Calculated properties

When AsNaPt in P213 is calculated with r2SCAN, the density is 7.25 g/cm³, the cohesive energy is 3.76 eV/atom and the states at Fermi level is 0.19 per eV per atom. We ran r2SCAN on W2Os3Be in P63/mmc and found that its volume is 14.0 Å³/atom. We ran HSEsol on LaInSe2 in Amm2 and found that its net moment is 0.00 μB/atom. When CrF4Rb2 in P4/mmm is calculated with HSE06, the largest atomic moment is 2.90 μB, the magnetisation is 0.00 T and the lead of parallel spins over the best other order is -75 meV per magnetic atom. When As4Ca3Li2Zn2 in P-3m1 is calculated with r²SCAN+rVV10, the shear modulus is 41 GPa and the Young's modulus is 100 GPa. When B3La2Na3O9 in Amm2 is calculated with PBE, the energy of formation is -2.64 eV/atom. We ran HSE06 on K2BiScTe4 in P2/m and found that its calculated least direct gap is 2.12 eV, its density is 5.01 g/cm³ and its energy above competing phases is 5 meV/atom. We ran PBE on LaNiZn in Pnma and found that its density is 7.29 g/cm³, its energy above competing phases is 4 meV/atom, its cohesive energy is 3.75 eV/atom and its states at Fermi level is 0.75 per eV per atom. In the lab, CuGaTe2 (I-42d) shows a formation enthalpy of -168.2 kJ/mol. We ran r²SCAN+rVV10 on chalcopyrite copper gallium telluride and found that its energy of formation is -0.32 eV/atom. When B4Ru5U2 in Pbam is calculated with r2SCAN (remark: the magnetic order is undecided), the largest atomic moment is 1.69 μB, the magnetisation is 0.32 T and the size of the spin polarisation at Fermi level is 45 %. When HgGaBS4 in I-4 is calculated with r²SCAN+rVV10, the net moment is 0.00 μB/atom. When RbReO4 (rubidium perrhenate) in I-42m is calculated with optB86b-vdW, the volume is 21.0 Å³/atom. When Al2LaNi in Cmmm is calculated with r2SCAN, the net moment is 0.00 μB/atom. When Mg2NCl in R-3m is calculated with r2SCAN, the volume is 13.9 Å³/atom. When CsFeGeO4 in F-43m is calculated with r²SCAN+U+rVV10, the energy of formation is -1.83 eV/atom. When BrHf2S5Sb in Pc is calculated with PBE, the energy of formation is -1.17 eV/atom. We ran r²SCAN+U on LiCr2F6 in P42nm and found that its net moment is 0.00 μB/atom. We ran r2SCAN on EuCdSbH in P4/nmm and found that its energy of formation is -0.65 eV/atom. When Na2O6RuTa in P21/c is calculated with r2SCAN, the volume is 11.2 Å³/atom. We ran r2SCAN on CuGeMn2Th in I4mm and found that its net moment is 0.00 μB/atom. When Ba5H2O10 in P1 is calculated with r2SCAN, the bulk modulus is 59 GPa. When BaNa2Pb in Fm-3m is calculated with r²SCAN+rVV10, the net moment is 0.00 μB/atom. When Eu3O5Si in P63mc is calculated with r2SCAN, the bulk modulus is 97 GPa. When BaMgSi in Pnma is calculated with r²SCAN+rVV10, the net moment is 0.00 μB/atom.